Simulation summary

Formula; Space group; Case; Functional; Remark; Result
HfO2(001) (monoclinic, hydroxylated, 7.6 bridging OH/nm²); -; band of the symmetric Si-C stretch of CH3 bonded to Si (one mode per cell) at the reacting site after the step O-H* + SiMe3(NMe2) → O-SiMe3* + HNMe2, 1.1 nm² surface cell; rev-vdW-DF2; "not checked against measurements; the product may have lower forms"; IR intensity per cell with the field normal to the surface 0.0 km/mol
AlAs; F-43m; intrinsic stacking fault on (111), under 3% compressive strain along the plane's normal, counting the work against that constant stress, repeated every 45 Å; r2SCAN; "not checked against measurements; a shift away from the gap comes only from the repetition"; "calculated decrease in band gap -0.033 eV; valence-band offset relative to the perfect crystal (positive when the edge is higher) -0.002 eV; E_CBM − E_CBM(perfect crystal) 0.031 eV"
TaC; Fm-3m; randomly placed S atoms on C sites, 2.9 per 100 lattice sites, or 6% of the C sites; PBEsol; -; DOS at E_F 0.33 states/(eV atom)
amorphous ZrO2/amorphous SiO2 heterostructure; -; "O atom (bonded to 2 Zr at 1.93 to 1.94 Å with an angle of 157°; 1.2 Å into the amorphous ZrO2 from the interface) in a stack"; r²SCAN ΔSCF on HSE06 geometries; "atoms' shifts narrowly missed their lab check; one small model of the interface"; core-level shift (CLS) of O 1s from its mean binding energy at interior sites of the amorphous ZrO2 -0.40 eV
bixbyite indium oxide; Ia-3, cubic; V_O–H_i complex, total magnetization (μB): 0 for q = +3, 1 for q = +2; HISS; "one charge is never the lowest (negative U); the pair isn't bound at some charges; the host also self-traps holes; such barriers missed their lab check, and real ones can be far lower"; classical barrier to hole trapping by the defect in charge state +2, from configuration-coordinate curves 1.24 eV
substitutional F on the O site in amorphous Ga-Zn-O (Ga:Zn = 1:2); -; O site originally coordinated by Ga (1.82 Å) and two Zn (1.92 and 1.99 Å); r2SCAN; "a learned potential made the glass; not checked against measurements; one site in one model"; "ΔE_rxn of O vacancy filling (½F2 reference, charge 0 → +1, E_F = E_C, negative when favored) -4.80 eV; ΔE_rxn of O vacancy filling (½F2 reference, charge +2 → +1, E_F = E_C, negative when favored) -5.53 eV"
an adlayer of SiH3 on Si-terminated IrSi(011) (axes b < a < c); -; 1.57 nm² cell; r²SCAN+rVV10//rev-vdW-DF2; "not checked against measurements; at best metastable in rev-vdW-DF2; lies above a mixture of thinner and denser layers in rev-vdW-DF2"; adsorbate formation energy averaged over the layer, 8.3 nm⁻², with chemical potentials set by SiH4(g) and H2(g) -0.88 eV
gaseous NBr3; -; name: nitrogen tribromide; ωB97X-D3(BJ); -; "N Hirshfeld charge -0.13 e; Hirshfeld charge per Br atom 0.04 e"
oxygen vacancy near the a-HfO2/a-In3GaZn2O8 interface; -; distance from interface 2 into the amorphous In3GaZn2O8: 0.5 Å; HISS; "one site in one model; a metastable level in HSE06; the glass itself may hold the carrier; the same calculation in HSE06 missed its lab check"; (+1/0) charge transition level above the VBM of amorphous In3GaZn2O8 2.97 eV
clean TiN(100) surface; -; "reaction HfCp2Cl2 → C10H9Cl2Hf* + H* (by C-H scission, with the H going to the surface's N; HfCp2Cl2 = dichlorobis(cyclopentadienyl)hafnium), surface cell area 1.16 nm²"; RPBE//r²SCAN+rVV10; not checked against measurements; ΔE, separated reactants → adsorbed products 1.20 eV
InGaZnO4 in the amorphous phase; -; "In atom (bonded to 6 O; to 5 O without the defect; 2.78 Å from the defect) at interstitial H (charge -1; as a hydroxyl; nearest metals Zn at 2.2 Å, Zn at 2.4 Å, In at 2.8 Å, Ga at 2.9 Å and Zn at 3.1 Å)"; LAK on r²SCAN geometries; "such values missed their lab check, which had only other elements; a learned potential made the glass; metals trap two of the electrons, and in HSE06 such forms are almost never as stable as charge +1; includes a lasting rearrangement of the glass"; ¹¹⁵In NMR quadrupolar coupling parameter C_Q 108 MHz
F⁻ + CHF2CF2CHF⁺ ion-pair channel of gas-phase CHF2CF2CHF2 under electron impact; -; parent molecule: 1,1,2,2,3,3-hexafluoropropane; B2GP-PLYP-D3(BJ)//ωB97X-D3(BJ); not checked against measurements; 0 K thermochemical threshold energy 10.80 eV
SiC; P63mc; 4H polytype, in shear on (0001) along [2-1-10], other stresses relaxed; PBEsol; -; "Cauchy shear stress τ under 21% shear deformation 26.6 GPa; Cauchy shear stress τ under 24.5% shear deformation 28.7 GPa; Cauchy shear stress τ under 28% shear deformation 29.9 GPa; Cauchy shear stress τ under 29.9% shear deformation 29.9 GPa; Cauchy shear stress τ under 31.5% shear deformation 29.8 GPa; Cauchy shear stress τ under 32.4% shear deformation 29.7 GPa"
Ca + Te system (two neutral atoms in free space); -; most stable electronic state found within the spin-unrestricted approach; scalar-relativistic LDA; unlike r2SCAN's; "N↑ − N↓ at 0.35 Å separation 0.00; N↑ − N↓ at 1.4 Å separation 0.00"
MoCpN adsorbed on Mo(110); -; -; rev-vdW-DF2; this method missed its lab check; energy of formation from Mo(s), CH4(g), NH3(g) and H2(g) 3.35 eV
Fe + Ru system (two neutral atoms in free space); -; most stable electronic state found within the spin-unrestricted approach; scalar-relativistic Hartree-Fock; unlike r2SCAN's; N↑ − N↓ at 2 Å separation 8
elementary step Ru(CH2CHCHCH2)(CO)3* + * → Ru(CH2CHCHCH)(CO)3* + H* on Ru(0001); -; -; rev-vdW-DF2; this method puts whole depositions too far uphill; ΔE of reaction with adsorbates at infinite separation -0.32 eV
NiAl3; Pnma, orthorhombic; Al excess of 0.2 at.%; PBEsol + transition-state theory with r²SCAN vibrations; "the same calculation in r2SCAN missed its lab check on diffusion in compounds; leaves out a mechanism that could be faster; a lower path may exist"; "E_a of the net-transport (non-tracer) diffusivity of Al along b at 300 °C 2.15 eV; log₁₀ of the b-axis Al diffusivity for net mass transport (not the tracer diffusivity) in cm²/s at 100 °C -30.7; log₁₀ of the b-axis Al diffusivity for net mass transport (not the tracer diffusivity) in cm²/s at 300 °C -20.6; log₁₀ of the b-axis Al diffusivity for net mass transport (not the tracer diffusivity) in cm²/s at 400 °C -17.8"
gas-phase protolysis Cu(hfac)(vtms) + HCl → Cu(vtms)Cl + Hhfac; -; Hhfac: hexafluoroacetylacetone (enol), hfac: hexafluoroacetylacetonate, vtms: vinyltrimethylsilane, SiC5H12; transition-state theory with Eckart tunneling on ωB97M-V//ωB97X-D3(BJ); this method missed its lab check on rates; "log10 k_HPL at 100 °C (k in cm³/molecule/s) -14.7; log10 k_HPL at 200 °C (k in cm³/molecule/s) -14.5; log10 k_HPL at 300 °C (k in cm³/molecule/s) -14.4; log10 k_HPL at 400 °C (k in cm³/molecule/s) -14.3"
amorphous In-Ga-Zn oxide (In:Ga:Zn = 2:1:3); -; "In atom (bonded to 5 O; 3.86 Å from the defect) at an O vacancy (charge 0; the missing O was bonded to 1 In, 2 Ga and 1 Zn; nearest metals Ga at 1.5 Å, In at 1.9 Å, Zn at 2.0 Å, Ga at 2.4 Å and In at 3.2 Å)"; r2SCAN; "not checked against measurements; a learned potential made the glass; with the core hole its sign may differ"; "initial-state In 1s core-level binding energy shift relative to the In average in the defect-free film 0.23 eV; defect-induced initial-state shift in the In 1s binding energy of the same atom -0.09 eV"
bare W(110); -; "reaction Mo(PhEt)2 → C16H19Mo* + H* (by C-H scission; Mo(PhEt)2 = bis(ethylbenzene)molybdenum) at a full inhibitor layer of bis(dimethylamino)dimethylsilane (bound by SiMe2(NMe2)2 → SiC4H12N* + C2H6N*; 1.3 per nm²), less one molecule per cell,, 1.48 nm² cell"; r²SCAN+rVV10; "not checked against measurements; a structure isn't fully relaxed"; "energy of the transition state with respect to the separated reactants -2.48 eV; increase in TS energy caused by the inhibitor, relative to the uninhibited surface, each at its best site 1.42 eV; ΔE, separated reactants → adsorbed products -3.60 eV"
fragmentation of adsorbed CH2OH into CH2 and OH adspecies on Al-terminated Al3Ti(110); -; -; rev-vdW-DF2; -; "carbon-oxygen distance in the activated complex (bond being broken) 1.89 Å; magnitude of the imaginary frequency at the transition state in the rigid-slab approximation 400 1/cm; net atomic Bader charges summed over the adsorbate in the transition state -1.35 e; zero-point energy contribution to the forward activation barrier -0.10 eV"
an isolated pair of neutral K and Os atoms; -; lowest electronic state found, spin-unrestricted; scalar-relativistic r²SCAN; -; "N↑ − N↓ at 0.7 Å separation 1; N↑ − N↓ at 0.8 Å separation 1; N↑ − N↓ at 0.9 Å separation 1; N↑ − N↓ at 1 Å separation 1; N↑ − N↓ at 1.1 Å separation 1; N↑ − N↓ at 1.2 Å separation 1"
bare Ir(111) surface; -; O atom (bonded to C, and to 2 Ir of the surface) of intact adsorbed HCHO, coverage 0.98 × 10¹⁴ cm⁻²; r²SCAN ΔSCF on r²SCAN+rVV10 geometries; "not checked against measurements; at best metastable, as a reacted form is lower"; "O 1s binding energy shift relative to O bonded to C in gas-phase HCHO (work function of the adsorbate-free surface added) -3.38 eV; initial-state part of BE(O 1s) + Φ(adsorbate-free surface) − BE(1s of C-bonded O in HCHO gas) 1.87 eV; final-state contribution to the O 1s core-level shift relative to O bonded to C in gas-phase HCHO, with the work function of the adsorbate-free surface added -5.25 eV"